Computed values

A vacancy of O next to a vacancy of Si in alpha-quartz SiO2 (P3221) (charge +1, spin 1/2, about C1 symmetry, nucleus: O with 1 O at 1.32 Å and 1 Si at 1.90 Å, part of the defect and with the most spin) was studied in DD-PBE0 on HSE06 geometries (remark: this charge is never the stable one), where its ¹⁷O A_iso equals -73.2 MHz, its b(¹⁷O) in A∥ = a + 2b equals -93.5 MHz, its nuclear quadrupole coupling constant of ¹⁷O equals -13.8 MHz and its Voronoi spin population of the atom equals 0.516 electrons.